{"formula": "gas-phase electron-impact dissociative ionization SiCl3(SH) + e⁻ → SH⁺ + SiCl3 + 2e⁻", "xc": "ωB97M-V//ωB97X-D3(BJ)", "remark": "not checked against measurements", "Eth (thermochemical, 0 K) [eV]": 14.25}
{"formula": "gas-phase ion-pair formation e⁻ + Sn(nBu)Cl3 → Sn(nBu)Cl2⁺ + Cl⁻ + e⁻", "xc": "B2GP-PLYP-D3(BJ)//ωB97X-D3(BJ)", "remark": "not checked against measurements", "Eth (thermochemical, 0 K) [eV]": 7.52}
{"formula": "dissociation of an isolated CoClBr molecule into CoBr and Cl⁻ upon capture of a free electron", "xc": "B2GP-PLYP-D3(BJ)//ωB97X-D3(BJ)", "remark": "not checked against measurements; spin-contaminated; an electronic state is unsure", "Eth (thermochemical, 0 K) [eV]": 1.09}
{"formula": "gas-phase dissociative ionization e⁻ + ZnCl(OiPr) → Zn(OiPr) + Cl⁺ + 2 e⁻", "xc": "CCSD(T)//ωB97X-D3(BJ)", "remark": "not checked against measurements", "Eth (thermochemical, 0 K) [eV]": 17.44}
{"formula": "gas-phase dissociative ionization e⁻ + GaMe(OH) → Ga(OH)⁺ + CH3 + 2 e⁻", "xc": "PBE0-D3(BJ)//ωB97X-D3(BJ)", "remark": "not checked against measurements", "Eth (thermochemical, 0 K) [eV]": 10.45}
{"formula": "gas-phase dissociative electron attachment e⁻ + Ru(CO)2(CNMe) → Ru(CO)2⁻ + CNMe", "case": "CNMe: methyl isocyanide", "xc": "CCSD(T)//ωB97X-D3(BJ)", "remark": "not checked against measurements", "Eth (thermochemical, 0 K) [eV]": 0.56}
{"formula": "the gas-phase ion-pair formation e⁻ + MeCHO → CH2CHO⁺ (rearranged) + H⁻ + e⁻", "case": "parent molecule: acetaldehyde", "xc": "ωB97M-V//ωB97X-D3(BJ)", "remark": "not checked against measurements", "Eth (thermochemical, 0 K) [eV]": 12.31}
{"formula": "the gas-phase dissociative electron attachment e⁻ + AlH2(CF3) → AlH(CF3)⁻ + H", "xc": "ωB97M-V//ωB97X-D3(BJ)", "remark": "not checked against measurements", "Eth (thermochemical, 0 K) [eV]": 1.72}
{"formula": "gas-phase dissociative electron attachment e⁻ + CH2(SiMe3)2 → (CH3)3SiCH2Si(CH2)(CH3)2⁻ + H", "case": "parent molecule: bis(trimethylsilyl)methane", "xc": "PBE0-D3(BJ)//ωB97X-D3(BJ)", "remark": "not checked against measurements", "Eth (thermochemical, 0 K) [eV]": 3.24}
{"formula": "the gas-phase dissociative electron attachment e⁻ + MoO2(OiPr) → MoO(OiPr)⁻ + O", "xc": "r2SCAN-D4//ωB97X-D3(BJ)", "remark": "not checked against measurements", "Eth (thermochemical, 0 K) [eV]": 5.85}
{"formula": "gas-phase dissociative electron attachment e⁻ + Si(vinyl)F3 → Si(vinyl)F2 + F⁻", "xc": "B2GP-PLYP-D3(BJ)//ωB97X-D3(BJ)", "remark": "not checked against measurements", "Eth (thermochemical, 0 K) [eV]": 3.60}
{"formula": "gas-phase dissociative ionization e⁻ + Et2S → CH3CH2SCH2⁺ + CH3 + 2 e⁻", "case": "parent molecule: diethyl sulfide", "xc": "CCSD(T)//ωB97X-D3(BJ)", "remark": "not checked against measurements", "Eth (thermochemical, 0 K) [eV]": 10.26}
{"formula": "gas-phase dissociative ionization e⁻ + Pd(allyl)F → Pd(allyl)⁺ + F + 2 e⁻", "xc": "ωB97M-V//ωB97X-D3(BJ)", "remark": "not checked against measurements", "Eth (thermochemical, 0 K) [eV]": 10.65}
{"formula": "dissociation of an isolated HfClBr2 molecule into HfBr2 and Cl⁻ upon capture of a free electron", "xc": "CCSD(T)//ωB97X-D3(BJ)", "remark": "not checked against measurements", "Eth (thermochemical, 0 K) [eV]": 1.58}
{"formula": "electron-impact ion-pair formation from gas-phase SnF2Br giving SnFBr⁺ and F⁻", "xc": "CCSD(T)//ωB97X-D3(BJ)", "remark": "not checked against measurements", "Eth (thermochemical, 0 K) [eV]": 9.63}
{"formula": "gas-phase ion-pair formation e⁻ + GaMe(nPr) → Ga(nPr)⁺ + CH3⁻ + e⁻", "xc": "PBE0-D3(BJ)//ωB97X-D3(BJ)", "remark": "not checked against measurements", "Eth (thermochemical, 0 K) [eV]": 8.73}